Simulation summary

surface reaction HCOOH* → HCOO* + H* over Ru(101̄5) at a Me-amd coverage of 2.4 per nm², 1.69 nm² cell, Me-amd: N,N'-dimethylacetamidinate by harmonic transition-state theory on rev-vdW-DF2 (remark: this method missed its lab check on clean surfaces' barriers) -> log10 k_fwd (s⁻¹) at 200 °C 12.2, log10 k_fwd (s⁻¹) at 300 °C 12.4, log10 k_fwd (s⁻¹) at 400 °C 12.5, base-10 logarithm of the per-site reverse rate constant in s⁻¹ at 300 °C and unit coverages 2.0
the reaction Rh(cod)(Cp)* → Rh(cyclo[CCH2CH2CHCHCH2CH2CH])(Cp)* + H* on Rh(211) precovered with 7.9 NH per nm², 1.78 nm² cell, cod: 1,5-cyclooctadiene by harmonic transition-state theory on optB88-vdW//rev-vdW-DF2 (remark: the same calculation in rev-vdW-DF2 missed its lab check on clean surfaces' barriers; may be too fast, as any rise to the separated fragments isn't counted) -> log10 k_fwd (s⁻¹) at 200 °C -1.8, log10 k_fwd (s⁻¹) at 300 °C 0.7, log10 k_fwd (s⁻¹) at 400 °C 2.5, log10 of the reactive sticking coefficient at 300 °C, neglecting site blocking by the layer -6.8
N₂H₄* → NH₂NH* + H* on acac-precovered Mo(110) (2.3 acac/nm²), 1.75 nm² cell, acac: acetylacetonate by harmonic transition-state theory on optB88-vdW//rev-vdW-DF2 (remark: the same calculation in rev-vdW-DF2 missed its lab check on clean surfaces' barriers; the layer has a lower arrangement that the search missed) -> log10 k_fwd (s⁻¹) at 200 °C 4.2, log10 k_fwd (s⁻¹) at 300 °C 5.8, log10 k_fwd (s⁻¹) at 400 °C 6.9, base-10 logarithm of the per-site reverse rate constant in s⁻¹ at 300 °C and unit coverages 0.0
reaction Ir(acac)(CO)₂* → Ir(CO)₂* + acac* on Ir(111) precovered with 6.2 CH₃ per nm², 1.61 nm² cell, acac: acetylacetonate by harmonic transition-state theory on optB88-vdW//rev-vdW-DF2 (remark: the same calculation in rev-vdW-DF2 missed its lab check on clean surfaces' barriers; DFT didn't follow the whole path; may be too fast, as any rise to the separated fragments isn't counted) -> log10 k_fwd (s⁻¹) at 200 °C -8.4, log10 k_fwd (s⁻¹) at 300 °C -4.6, log10 k_fwd (s⁻¹) at 400 °C -2.0, log10 of the reactive sticking coefficient at 300 °C, neglecting site blocking by the layer -10.1
the reaction AlH(CH3)2Cl* → AlH(CH3)Cl* + CH3* on Al/Ru-terminated RuAl(110) by harmonic transition-state theory on RPBE//rev-vdW-DF2 (remark: only an estimate, as no saddle converged; further bonds break past the saddle) -> log10 k_fwd (s⁻¹) at 200 °C 11.9, log10 k_fwd (s⁻¹) at 300 °C 12.0, log10 k_fwd (s⁻¹) at 400 °C 12.1, base-10 logarithm of the per-site reverse rate constant in s⁻¹ at 300 °C and unit coverages 4.6